Computed values

an individual cobalt atom on otherwise adsorbate-free silicon (100) with rows of buckled dimers forming a p(2×2) structure was studied in rev-vdW-DF2 (remark: the same calculation in r2SCAN+rVV10 missed its lab check on barriers; the adatom is metastable, as it's lower once it enters or rearranges the surface; it may sink or react before it hops; it lies within the top layers, so is no ordinary adatom; assumes that the spin changes freely along the path), where its hopping barrier along the easiest diffusion direction equals 1.063 eV.
Within GGA-PBEsol, an isolated Ru adatom on strained Rh(111) (in-plane εxx = εyy = −3%) (remark: not checked against measurements) is found to have a hopping barrier along the easiest diffusion direction of 0.142 eV.
a single W adatom on the W_0.75Sb_0.25 surface alloy on W(110) (alloyed in the top layer only) was studied in r2SCAN+rVV10 (remark: not checked against measurements; the adatom is metastable, as it's lower once it enters or rearranges the surface; it may sink or react before it hops; the adatom is partly embedded, or the surface buckles under it; the added element's arrangement is assumed), where its hopping barrier along the easiest diffusion direction equals 1.269 eV and its activation energy for adatom exchange with a surface atom equals 0.190 eV.
Within RPBE, a single Ru adatom on the Co(0001) surface alloy with 25 at.% Ti in the outermost layer (remark: not checked against measurements; the added element's arrangement is assumed) is found to have a hopping barrier along the easiest diffusion direction of 0.570 eV and an activation energy for adatom exchange with a surface atom of 1.123 eV.
Within HSE06//r2SCAN+rVV10, a single Y adatom on a MoS₂ monolayer (remark: the same calculation in r2SCAN+rVV10 missed its lab check on barriers; the program warned about an electronic state) is found to have a hopping barrier along the easiest diffusion direction of 0.239 eV.
W/W(1 ML)/Mo(110) with the overlayer pseudomorphic, single adatom was studied in RPBE (remark: not checked against measurements; the added element's arrangement is assumed), where its hopping barrier along the easiest diffusion direction equals 0.888 eV.
Within GGA-PBEsol, an Ag monomer on bare AlN(101̄0) (remark: the same calculation in r2SCAN+rVV10 missed its lab check on barriers) is found to have a hopping barrier along the easiest diffusion direction of 0.212 eV and an activation energy for adatom hopping in the second easiest direction of 0.572 eV.
Within HSE06//r2SCAN+rVV10, a single F adatom on a WSe₂ monolayer (remark: the same calculation in r2SCAN+rVV10 missed its lab check on barriers) is found to have a hopping barrier along the easiest diffusion direction of 0.397 eV.
Within r2SCAN+rVV10, a single Mo adatom on the Cu(111) surface alloy with 25 at.% Pd in the outermost layer (remark: not checked against measurements; the added element's arrangement is assumed) is found to have a hopping barrier along the easiest diffusion direction of 0.122 eV.
Within RPBE, a single Ta adatom on Ru(0001) (remark: the same calculation in r2SCAN+rVV10 missed its lab check on barriers) is found to have a hopping barrier along the easiest diffusion direction of 0.507 eV.
Within GGA-PBEsol, a single Al atom adsorbed on Ta(110) (remark: the same calculation in r2SCAN+rVV10 missed its lab check on barriers) is found to have a hopping barrier along the easiest diffusion direction of 0.394 eV.
a single H atom adsorbed on Ni(111) was studied in RPBE (remark: the same calculation in r2SCAN+rVV10 missed its lab check on barriers), where its hopping barrier along the easiest diffusion direction equals 0.138 eV.
a single Au adatom on bare α-quartz SiO2(0001), closed by siloxane bridges was studied in HSE06//r2SCAN+rVV10 (remark: the same calculation in r2SCAN+rVV10 missed its lab check on barriers), where its hopping barrier along the easiest diffusion direction equals 0.000 eV and its activation energy for adatom hopping in the second easiest direction equals 0.003 eV.
a single Rh adatom on diamond(111), with one H on each top C atom was studied in HSE06//r2SCAN+rVV10 (remark: the same calculation in r2SCAN+rVV10 missed its lab check on barriers; it has partly or wholly broken a bond of the surface), where its hopping barrier along the easiest diffusion direction equals 1.095 eV.
Within r2SCAN+rVV10, a single O atom adsorbed on Ir(111) (remark: this method missed its lab check on barriers) is found to have a hopping barrier along the easiest diffusion direction of 0.584 eV.
Within RPBE, a single Rh atom adsorbed on Ti(0001) (remark: the same calculation in r2SCAN+rVV10 missed its lab check on barriers) is found to have a hopping barrier along the easiest diffusion direction of 0.264 eV.
a single Cu atom adsorbed on Al(110) was studied in GGA-PBEsol (remark: the same calculation in r2SCAN+rVV10 missed its lab check on barriers; the adatom is metastable, as it's lower once it enters or rearranges the surface), where its hopping barrier along the easiest diffusion direction equals 0.527 eV, its activation energy for adatom hopping in the second easiest direction equals 1.204 eV and its activation energy for adatom exchange with a surface atom equals 0.446 eV.
a single C adatom on bare TiN(111), ending in Ti was studied in RPBE (remark: the same calculation in r2SCAN+rVV10 missed its lab check on barriers; the program warned about an electronic state; the slab's magnetism may be an artefact), where its hopping barrier along the easiest diffusion direction equals 0.923 eV.